the gas-phase ligand exchange IrH(CO)4 + Al(CH3)3 → Ir(CH3)(CO)4 + AlH(CH3)2 by ωB97M-V//ωB97X-D3(BJ) → Eckart tunneling coefficient of the highest-lying transition state at 100 °C 1, Eckart tunneling coefficient of the highest-lying transition state at 200 °C 1, Eckart tunneling coefficient of the highest-lying transition state at 300 °C 1, Eckart tunneling coefficient of the highest-lying transition state at 400 °C 1
bare β-Si3N4(0001), C atom (bonded to 2 C and N) of intact adsorbed aniline, coverage 0.67 per nm² by HSE06 ΔSCF on r2SCAN+rVV10 geometries (remark: not checked against measurements; the surface is metastable, as it has a lower form) → C 1s core-electron binding energy shift (ΔCEBE) relative to C bonded to N and 2 C in an isolated aniline molecule -0.18 eV
gaseous CBr3I, name: tribromoiodomethane by B2GP-PLYP-D3(BJ)//ωB97X-D3(BJ) → vertical ionization energy 9.55 eV
amorphous InGaZnO4 generated with a cooling rate of 270 K/ps, O atom (neighbours Zn at 1.90 Å (which has 4 O), Zn at 1.98 Å (4 O), Zn at 2.01 Å (4 O), Zn at 2.04 Å (4 O); 2.97 Å from the defect) at an O vacancy holding one H (charge +1; as H on metal; the missing O was bonded to 2 In and 2 Zn; nearest metals In at 1.9 Å, In at 2.4 Å, Zn at 2.8 Å, Zn at 2.8 Å and Zn at 3.0 Å) by HSE06 on r2SCAN geometries (remark: such values missed their lab check; a learned potential made the glass) → C_Q (e²qQ/h) of ¹⁷O 0.92 MHz, quadrupole asymmetry parameter η 0.72
surface-bound CHCHCHC on (210)-oriented HfSi (silicon termination, axial lengths b < c < a) by rev-vdW-DF2 → d_min(C–Hf), adsorbate C to surface Hf 2.08 Å, d_min(C–Si), adsorbate C to surface Si 1.90 Å, d_min(H–Hf), adsorbate H to surface Hf 2.25 Å, longest C-C bond length in the adsorbate 1.43 Å, longest C–H bond in the adsorbed species 1.12 Å
bare non-crystalline Al2O3, surface Al atom (bonded to 4 O, and to Cl of the adsorbate; 1.0 Å below the adsorbate-free surface's top heavy atom) beside intact adsorbed HfCl4, coverage = 0.90/nm2 by r2SCAN ΔSCF on r2SCAN+rVV10 geometries (remark: its lab check passed, but had no case like this; one small patch, and a learned potential made the glass; at best metastable, as a reacted form is lower) → binding energy offset of the aluminum 2p3/2 photoemission peak from the substrate's own peak 0.56 eV, Al 2p3/2 BE shift from the substrate line (initial-state part only) 0.64 eV, final-state contribution to the Al 2p3/2 core-level shift relative to the substrate peak -0.08 eV
cubic iridium (space group Fm-3m, No. 225), Al_Ir-C_i pair, 3.40 Å pair in a 108-site cell, 3 host atoms common to both first shells, C–Ir coordination number 6 by DFT-r2SCAN → change in relaxation volume upon pair formation 0.0 Å³, maximum host-atom displacement 0.11 Å, net Bader charge of aluminum 2.24 e, minimum Al-Ir distance 2.68 Å, offset Δr(Al) from the lattice site 0.05 Å, net Bader charge of carbon -0.61 e
OH-terminated amorphous SiO2 (4.1 OH nm⁻²), reaction O-H* + SiH2I2 → O-SiH2I* + HI, surface cell area 1.45 nm² by r2SCAN+rVV10 (remark: this method missed its lab check on barriers; one patch of a glass that a learned potential made; the slab has a lower form) → ETS − EIS, with the adsorbed state as initial state (IS) 0.87 eV, ETS relative to the separated reactants 0.17 eV
the reaction SiCl* → Cl* + Si* on Ru(0001) by rev-vdW-DF2 (remark: this method missed its lab check) → intrinsic activation energy of the surface step, from the adsorbed reactant 0.45 eV
amorphous mixed oxide of indium, gallium and zinc in the atomic proportions 1:3:6, O vacancy (charge +1; the missing O was bonded to 2 Ga and 1 Zn; nearest metals Ga at 1.5 Å, Ga at 1.6 Å, Zn at 3.0 Å, Zn at 3.1 Å and Zn at 3.5 Å) by DFT-HSE06 (remark: not checked against measurements; a learned potential made the glass) → energy relative to the average of the states with one more and one fewer electron (positive means this form is never stable) 0.94 eV
Mo on Al's site in a stack of amorphous Al2O3 between Mo(110) electrodes, within the amorphous Al2O3 layer, d = 9.0 Å from the electrode's outermost plane, interface 1, 4 O neighbours, 8.9×10¹³ cm^-2 by LAK (remark: one site in one model; includes a wider rearrangement of the stack; a lone defect's would differ; not checked against measurements) → formation energy at the electrode's Fermi level (against bcc Mo and fcc Al) 4.19 eV
fluorine–aluminum neutral-atom pair in isolation, collision: head-on, energy: CM frame, electronic state: lowest found by scalar-relativistic ωB97M-V (remark: not checked against measurements) → internuclear separation at closest approach for E = 1 eV 1.193 Å, internuclear separation at closest approach for E = 3 eV 1.160 Å, internuclear separation at closest approach for E = 10 eV 1.078 Å, internuclear separation at closest approach for E = 30 eV 0.947 Å, internuclear separation at closest approach for E = 100 eV 0.745 Å, internuclear separation at closest approach for E = 300 eV 0.505 Å
m-hafnium dioxide, iridium interstitial, total spin moment of 1 μB in the +4 charge state and 0 μB in the +3 charge state by DFT-r2SCAN (remark: an unsure charge correction; this method missed its lab check) → charge-state transition level (3+/4+) referenced to the VBM 0.25 eV, charge-state transition level (3+/4+) under the CBM 4.33 eV
zinc-blende aluminium arsenide (space group F-43m, No. 216), vacancy-assisted diffusion of substitutional silicon on aluminum sites, path: the lowest for long-range travel, charge -2 by DFT-PBEsol (remark: not checked against measurements) → lowest principal value of the elastic dipole difference, saddle point minus orientation-averaged ground state (positive = expansive) -3.5 eV, intermediate principal component of the activation elastic dipole, saddle point minus orientation-averaged ground state (positive if it expands the crystal) -2.7 eV, maximum eigenvalue of the elastic dipole difference P_saddle − ⟨Pgs⟩, with ⟨ ⟩ the average over orientations (positive = expansive) 3.4 eV
Sn-substituted anatase TiO2 (1 Sn on Ti sites per 8 formula units), (101)-oriented single-domain P-42m film, biaxial misfit strain um = 0%, crystal axes of parent anatase, 0 K, fixed-strain boundary conditions by DFT (LDA) (remark: the same calculation in r2SCAN+rVV10 missed its lab check) → out-of-plane εr between E = −1 and +1 MV/cm 45.5, field-induced polarization perpendicular to the film at 1 MV/cm, for the stiffer field polarity 3.92 μC/cm2, volumetric energy storage density (ESD) at 1 MV/cm across the film thickness in the stiffer bias polarity 1.93 J/cm³
pristine Pt(111), one impact of a neutral 6.8 eV Xe atom, projectile launched 45° from the normal, aimed to miss one top-layer platinum atom by 0.94 Å and another by 1.90 Å, 0 K substrate, taken when the projectile feels the strongest force by RPBE on r2SCAN geometries (remark: not checked against measurements; one trajectory, not a mean) → potential energy relative to the slab at rest and the projectile at infinity 2.42 eV
the reactant complex of the gas-phase oxidative addition PtCl2(CO) + CH4 → PtH(CH3)Cl2(CO), singlet by ωB97M-V//ωB97X-D3(BJ) (remark: not checked against measurements) → enthalpy at 298 K with respect to the infinitely separated reactants -54.1 kJ mol⁻¹
monoclinic (P21/c) Hf0.5Zr0.5O2 with La on 6.25% of the cation sites and compensating vacancies on 1.56% of the O sites, clamped to the polar phase's (111) plane at -3% biaxial strain, in its own lowest orientation, one quasi-random Hf15Zr15La2O63 cell by r2SCAN+rVV10 → theoretical density 8.080 g/cc, effective infrared-active mode frequency 329 cm^-1
SiH2Br* → SiHBr* + H* on the Mo/Si-terminated (110) surface of tetragonal MoSi2 by rev-vdW-DF2 (remark: not checked against measurements) → reaction energy at infinite separation of the adsorbed species 0.03 eV
aqueous half-reaction [RuF2(H2O)4]²⁺ + e⁻ ⇌ [RuF2(H2O)4]⁺ by r2SCAN-D4/SMD//B3LYP-D4 with 12 explicit outer waters (remark: the method's mean absolute error on like measurements is 0.30 V; a structure keeps a stray imaginary mode) → E⁰ vs. standard hydrogen electrode 0.75 V
the product complex of the gas-phase protolysis Rh(CH2CHCH2)(CO)2 + HCOOH → Rh(HCOO)(CO)2 + CH3CHCH2, singlet by PW6B95-D3(BJ)//ωB97X-D3(BJ) (remark: not checked against measurements) → enthalpy at 298 K with respect to the infinitely separated reactants -43.9 kJ mol⁻¹
Al in place of Ni at the NiAl(110) / 3C-SiC(111) (Si-terminated) coincidence interface, one antisite atom per 1.16 nm², 10:14 coincidence of surface cells, 10.9° rotation, SiC strained by 1.4% and -0.6% by DFT-r2SCAN (remark: not checked against measurements; an idealized interface, with no sites tried inside the SiC; a lower, rearranged form isn't counted; a lower, rearranged form on a fracture surface isn't counted; includes a transfer of charge that parted faces wouldn't have) → free-surface segregation energy from a substitutional site in bulk NiAl (negative if bound) (antisite atom on the SiC fracture surface) -0.97 eV
an isolated pair of neutral Si and Cd atoms, lowest electronic state found, relative to the separate atoms by scalar-relativistic ωB97M-V (remark: not checked against measurements) → interaction energy at a separation of 0.2 Å 11874.1 eV, interaction energy at a separation of 0.25 Å 7301.7 eV, interaction energy at a separation of 0.3 Å 4843.9 eV, interaction energy at a separation of 0.35 Å 3374.2 eV, interaction energy at a separation of 0.4 Å 2378.0 eV, interaction energy at a separation of 0.45 Å 1705.0 eV
bare Co(0001) surface, surface Co atom (bonded to 9 Co, and to C of the adsorbate; 0.2 Å above the adsorbate-free surface's top heavy atom; one of 2 alike) beside intact adsorbed Mo(CO)6, coverage = 1.19/nm2 by r2SCAN on r2SCAN+rVV10 geometries (remark: at best metastable, as a reacted form is lower) → ground-state Bader charge of Co 0.09 e, net Bader charge of the core-ionized cobalt atom, core-hole charge included -0.01 e, Co atomic spin moment (ground state) 1.53 μB, local spin moment ms(Co) with the core hole present 0.29 μB, initial-state ΔBE(Co 2p3/2) range across like atoms (max − min) 0.05 eV
O-site Cl dopant in amorphous InGaZnO (In/Ga/Zn = 1/3/2), charge -1, as a chloride ion, with two electrons trapped near it, with Cl bonded to Ga at 2.22 Å, Zn at 2.69 Å by DFT-r2SCAN (remark: a learned potential made the glass) → highest harmonic wavenumber of the defect with the host atoms frozen 296 cm^-1, Bader charge on that Cl atom -0.66 e
pristine Cu(111), reaction Ru(tmm)(CO)3 → Ru(tmm)(CO)2* + CO* (Ru(tmm)(CO)3 = tricarbonyl(trimethylenemethane)ruthenium) at a full inhibitor layer of benzenethiol (bound by PhSH → C6H5S* + ½ H2; 5.4 per nm²), less one molecule per cell,, 1.48 nm² supercell, gas pressure 10 Pa by transition-state theory on rev-vdW-DF2//r2SCAN+rVV10 (remark: not checked against measurements; a higher saddle may lie on the way; a lower path may exist; the inhibitors move aside, over an unknown barrier; with estimated vibrations) → log10 of the surface reaction rate constant relative to the adsorbed state, k in s⁻¹, T = 250 °C -24.7
diamond cubic Si (space group Fd-3m), Sb on Si's site next to Se on Si's site, net spin 0 μB at charge +1 and 1 μB at charge 0 by DD-r2SCAN (remark: it has rearranged away from the named sites) → charge-state transition level (0/+) referenced to the VBM 0.96 eV, charge-state transition level (0/+) under the CBM 0.19 eV
OSG (SiCOH) with one methyl group per Si atom (modeled as Si22C22O33H66), reaction Si-O + NH3 → Si-NH2 + H-O of one molecule with one Si-O bond, at the bond giving the lowest saddle point located by rev-vdW-DF2 on r2SCAN+rVV10 geometries (remark: barely checked against measurements; the glass is a bond-switching model; probably about 0.2 eV too low, to judge by coupled cluster on molecules) → Ea (from the molecule's lowest state next to the bond) 1.01 eV
Se-substitutional Ge in freestanding ML 1T-PtSe2 by r2SCAN+rVV10 (remark: not checked against measurements) → formation energy when neutral (from diamond-structure Ge and solid Se) 1.30 eV
Zn and Ti co-doped wurtzite AlN (8.33% and 8.33% of cation sites, respectively), film orientation (0001), -3% biaxial strain, single quasi-random Al40Zn4Ti4N48 supercell, mono-domain by DFT (LDA) (remark: not checked against measurements) → piezoelectric stress coefficient e33 1.22 C/m2, piezoelectric stress coefficient e31 -0.81 C/m2, piezoelectric stress coefficient e15 -0.52 C/m2, e31,f -1.20 C/m2
amorphous Ga2O3, O atom (bonded to 3 Ga; 2.63 Å from the defect) at interstitial H (charge -1; as H on metal; nearest metals Ga at 1.6 Å, Ga at 2.1 Å, Ga at 2.8 Å, Ga at 2.8 Å and Ga at 3.5 Å) by HSE06 on r2SCAN geometries (remark: such values missed their lab check; a learned potential made the glass; usually not the lowest form at this charge) → C_Q (e²qQ/h) of ¹⁷O 6.72 MHz
rutile SnO2 (110) surface after fluorination (4.7 × 10¹⁴ terminal and 4.7 × 10¹⁴ bridging F atoms/cm²) by r2SCAN on r2SCAN+rVV10 geometries → high-frequency relative permittivity in the thickness direction at mid-thickness of a thin slab 3.9